First-principles data

According to r²SCAN, orthorhombic MnFeB₂ (manganese iron boride) [Amm2] has a phonon cut-off frequency ν_max of 807 cm^-1, an arithmetic mean of the phonon frequencies of 424 cm^-1, a Debye temperature from the mean phonon frequency of 814 K, a max. phononic bandgap width of 127 cm^-1, a zero-point vibrational energy of 78.9 meV per atom and a specific heat c_v at 298 K of 0.531 J g⁻¹ K⁻¹.
According to r²SCAN, rhombohedral I1 O3 Tl1 [R3m] has a phonon cut-off frequency ν_max of 789 cm^-1, a highest zone-center longitudinal optical phonon frequency of 787 cm^-1, an arithmetic mean of the phonon frequencies of 260 cm^-1, a Debye temperature from the mean phonon frequency of 498 K, a max. phononic bandgap width of 327 cm^-1 and a zero-point vibrational energy of 48.3 meV per atom.
According to r²SCAN+rVV10, monoclinic B2 S3 [P2₁/c] has a phonon cut-off frequency ν_max of 1045 cm^-1, a highest zone-center longitudinal optical phonon frequency of 1045 cm^-1, an arithmetic mean of the phonon frequencies of 427 cm^-1, a Debye temperature from the mean phonon frequency of 819 K, a max. phononic bandgap width of 188 cm^-1 and a zero-point vibrational energy of 79.4 meV per atom.
According to r²SCAN, triclinic Cu2 S1 Se3 Sn1 Zn1 [P1] (remark: may be too low, without LO-TO splitting) has a phonon cut-off frequency ν_max of 316 cm^-1.
At the r²SCAN+U level, alpha-SrCr₂O₄ shows a phonon cut-off frequency ν_max of 669 cm^-1, a highest zone-center longitudinal optical phonon frequency of 668 cm^-1, an arithmetic mean of the phonon frequencies of 375 cm^-1, a Debye temperature from the mean phonon frequency of 719 K, a max. phononic bandgap width of 21 cm^-1 and a zero-point vibrational energy of 69.7 meV per atom.
At the r²SCAN+U level, Mn7F16 [R-3] shows a phonon cut-off frequency ν_max of 592 cm^-1, a highest zone-center longitudinal optical phonon frequency of 592 cm^-1, an arithmetic mean of the phonon frequencies of 255 cm^-1, a Debye temperature from the mean phonon frequency of 488 K, a max. phononic bandgap width of 132 cm^-1 and a zero-point vibrational energy of 47.3 meV per atom.
According to r²SCAN+rVV10, rhombohedral Cr1 Ge1 Se3 [R3̄] has a phonon cut-off frequency ν_max of 333 cm^-1, an arithmetic mean of the phonon frequencies of 176 cm^-1, a Debye temperature from the mean phonon frequency of 338 K, a max. phononic bandgap width of 34 cm^-1, a zero-point vibrational energy of 32.8 meV per atom and a specific heat c_v at 298 K of 0.322 J g⁻¹ K⁻¹.
According to r²SCAN, monoclinic Ca₃MoO₆ (calcium molybdenum oxide) [P2₁/c] has a phonon cut-off frequency ν_max of 785 cm^-1, an arithmetic mean of the phonon frequencies of 334 cm^-1, a Debye temperature from the mean phonon frequency of 642 K, a max. phononic bandgap width of 34 cm^-1, a zero-point vibrational energy of 62.2 meV per atom and a specific heat c_v at 298 K of 0.630 J g⁻¹ K⁻¹.
According to r²SCAN, monoclinic Ba2 F4 O3 W1 [Cc] has a phonon cut-off frequency ν_max of 978 cm^-1, a highest zone-center longitudinal optical phonon frequency of 975 cm^-1, an arithmetic mean of the phonon frequencies of 277 cm^-1, a Debye temperature from the mean phonon frequency of 532 K, a max. phononic bandgap width of 177 cm^-1 and a zero-point vibrational energy of 51.5 meV per atom.
At the r²SCAN+rVV10 level, YPSe3S [P-1] shows a phonon cut-off frequency ν_max of 533 cm^-1, a highest zone-center longitudinal optical phonon frequency of 533 cm^-1, an arithmetic mean of the phonon frequencies of 198 cm^-1, a Debye temperature from the mean phonon frequency of 381 K, a max. phononic bandgap width of 139 cm^-1 and a zero-point vibrational energy of 36.9 meV per atom.
At the r²SCAN+U level, MgFeP4O12 [C2/c] shows a phonon cut-off frequency ν_max of 1378 cm^-1, a highest zone-center longitudinal optical phonon frequency of 1370 cm^-1, an arithmetic mean of the phonon frequencies of 529 cm^-1, a Debye temperature from the mean phonon frequency of 1014 K, a max. phononic bandgap width of 105 cm^-1 and a zero-point vibrational energy of 98.3 meV per atom.
At the r²SCAN+rVV10 level, triclinic Cu1 H12 N2 O6 Sn1 [P1̄] shows a phonon cut-off frequency ν_max of 3587 cm^-1, a highest zone-center longitudinal optical phonon frequency of 3586 cm^-1, an arithmetic mean of the phonon frequencies of 1116 cm^-1, a Debye temperature from the mean phonon frequency of 2141 K, a max. phononic bandgap width of 1571 cm^-1 and a zero-point vibrational energy of 207.5 meV per atom.
According to r²SCAN+rVV10, orthorhombic Cs1 Er1 S4 Si1 [P2₁2₁2₁] has a phonon cut-off frequency ν_max of 589 cm^-1, a highest zone-center longitudinal optical phonon frequency of 589 cm^-1, an arithmetic mean of the phonon frequencies of 221 cm^-1, a Debye temperature from the mean phonon frequency of 425 K, a max. phononic bandgap width of 94 cm^-1 and a zero-point vibrational energy of 41.2 meV per atom.
According to r²SCAN+rVV10, orthorhombic K₂CuAs (potassium copper arsenide) [Cmcm] has a phonon cut-off frequency ν_max of 292 cm^-1, a highest zone-center longitudinal optical phonon frequency of 292 cm^-1, an arithmetic mean of the phonon frequencies of 120 cm^-1, a Debye temperature from the mean phonon frequency of 231 K, a max. phononic bandgap width of 53 cm^-1 and a zero-point vibrational energy of 22.4 meV per atom.
According to r²SCAN, trigonal Li₂ZrN₂ (lithium zirconium nitride) [P3̄m1] has a phonon cut-off frequency ν_max of 702 cm^-1, a highest zone-center longitudinal optical phonon frequency of 693 cm^-1, an arithmetic mean of the phonon frequencies of 416 cm^-1, a Debye temperature from the mean phonon frequency of 798 K, a max. phononic bandgap width of 0 cm^-1 and a zero-point vibrational energy of 77.4 meV per atom.
According to r²SCAN+rVV10, rhombohedral TlScTe₂ (thallium scandium telluride) [R3̄m] (remark: may be too low, without LO-TO splitting) has a phonon cut-off frequency ν_max of 251 cm^-1.